Simulation summary

| Crystal | Symmetry | System | Functional | Result |
|---|---|---|---|---|
| Pu$_{2}$I$_{2}$Cl$_{3}$ | C2/m, monoclinic | - | r2SCAN+rVV10 | net magnetic moment μ 1.57 μB/atom |
| iron germanide (Fe$_{2}$Ge$_{3}$) | Pcca, orthorhombic | - | r2SCAN | mean Fe Bader volume 11.6 Å3; mean Ge Bader volume 15.6 Å3 |
| Na4HgSb2 | R-3m | - | r2SCAN+rVV10 | ΔE$_{hull}$ 24 meV/atom; crystal binding energy relative to isolated atoms 2.00 eV per atom; mass density 3.85 g cm⁻³; formation enthalpy with spin-orbit coupling -0.454 eV per atom |
| SrCd(OH)$_{2}$Cl$_{2}$ | P3m1, trigonal | - | r2SCAN+rVV10 | cadmium 4d occupation number per atom 10; occupied Cd 4d band center relative to the valence band maximum -6.01 eV; oxygen 2p occupation number per atom 5.2; occupied O 2p band center relative to the valence band maximum -1.91 eV; hydrogen 1s occupation number per atom 0.3; occupied H 1s band center relative to the valence band maximum -4.47 eV |
| strontium palladium phosphide (SrPdP) | P6$_{3}$/mmc, hexagonal | - | r2SCAN | palladium 4d occupation number per atom 9.4; band center ε_4d − E$_{F}$ of occupied Pd states -3.05 eV; phosphorus 3p occupation number per atom 4.3; band center ε_3p − E$_{F}$ of occupied P states -2.61 eV |
| Nb3V3Pt2 | R32 | - | r2SCAN | Nb 4d partial density of states at the Fermi level per eV per Nb atom 0.63; V 3d partial density of states at the Fermi level per eV per V atom 1.33; Pt 5d partial density of states at the Fermi level per eV per Pt atom 0.34 |
| defect spinel Zn$_{2}$Ti$_{3}$O$_{8}$ | - | - | r2SCAN | V$_{zz}$ at the Zn nucleus 0.35 ×10²¹ V/m²; Zn-site field-gradient asymmetry parameter 0.00; Zn quadrupolar coupling constant C$_{Q}$ (absolute value) 1.02 MHz; highest nuclear quadrupole resonance frequency of zinc 0.307 MHz; V$_{zz}$ at the Ti nucleus -4.16 ×10²¹ V/m²; Ti-site field-gradient asymmetry parameter 0.14 |
| intermetallic VFe$_{6}$Co | P4/mmm, tetragonal | - | r2SCAN | real part of the dielectric constant at a wavelength of 633 nm 1.7; imaginary part of the dielectric function at 633 nm 29 |
| BiZrO4 | P-1 | - | r2SCAN | splitting of the top two valence bands 0.10 eV |
| intermetallic LaRhPdSn | P$\bar{6}$m2, hexagonal | - | r2SCAN | enthalpy of formation -0.82 eV per atom |
| calcium iridium oxide (CaIrO$_{3}$) | P6$_{3}$22, hexagonal | 193Ir nuclear gamma resonance (NGR) spectrum | r2SCAN | Ir IS vs. Ir metal -0.95 mm/s |
| strontium ytterbium molybdenum oxide (Sr$_{2}$YbMoO$_{6}$) | P2$_{1}$/c, monoclinic | - | r2SCAN+U | average Bader charge of Sr 1.62 e; average Bader charge of Yb 2.05 e; average Bader charge of Mo 2.69 e; average Bader charge of O -1.33 e |